Computed values

formula & system & theory & result \\
\hline
the reactant complex of the gas-phase protolysis Cu(acac)2 + H2O2 → Cu(acac)(OOH) + Hacac & doublet; Hacac: acetylacetone (enol), acac: acetylacetonate & ωB97X-D3(BJ) & relative entropy at 298 K and 1 bar (vs. separated reactants) -153.8 J/(mol K); net Hirshfeld charge on the first reactant moiety 0.15 e; net spin population on the first reactant fragment 1.00 \\
initial complex formed by MoI$_{4}$ and Si$_{2}$H$_{6}$ en route to Mo(SiH$_{3}$)I$_{3}$ and SiH$_{3}$I via gas-phase silylation & total spin 1 & ωB97X-D3(BJ) & relative entropy at 298 K and 1 bar (vs. separated reactants) -125.7 J/(mol K); net Hirshfeld charge on the first reactant moiety 0.10 e; net spin population on the first reactant fragment 1.99 \\
prereaction complex for the insertion SiHCl$_{3}$(g) + GeH$_{2}$(g) → GeH$_{3}$SiCl$_{3}$(g) & 2S+1 = 1 & ωB97X-D3(BJ) & relative entropy at 298 K and 1 bar (vs. separated reactants) -130.8 J/(mol K); Cl···Ge separation in the additional bonding contact between the reactants 2.69 Å; Mayer bond order for the additional inter-reactant Cl-Ge bond 0.26; net Hirshfeld charge on the first reactant moiety 0.13 e \\